Formula & Space group & Functional & d ln M/d ln V & Bulk modulus (K) [GPa] \\
\hline
La$_{6}$Ge$_{2}$N & No. 14 & r2SCAN & 1.95 & 42.2 \\
LaFeZr$_{2}$N$_{4}$ & No. 63 & r2SCAN & 0.89 & 196 \\
BaCa$_{2}$Ga & No. 63 & r2SCAN & -0.13 & 20.2 \\
Ba$_{2}$BiCoO$_{6}$ & No. 139 & r2SCAN+U & 0.24 & 116 \\
ordered Mg$_{0.5}$Zn$_{0.5}$Mn$_{2}$S$_{4}$ & No. 119 & r2SCAN & 0.39 & 77.0 \\
VMnP & No. 62 & r2SCAN & 2.53 & 178 \\
CrNb$_{3}$S$_{6}$ & No. 182 & r2SCAN & 0.92 & 87.1 \\
TiMnAl6 & P4/mmm & r2SCAN & 2.10 & 109 \\
CaNiRuP$_{2}$ & No. 119 & r2SCAN & 3.74 & 103 \\
Y$_{8}$Zr & No. 139 & r2SCAN & 1.91 & 40.1 \\
Mn$_{2}$Pt$_{5}$Cu & No. 139 & r2SCAN & 0.27 & 214 \\
MnGeON & No. 129 & r2SCAN+rVV10 & 0.13 & 32.7 \\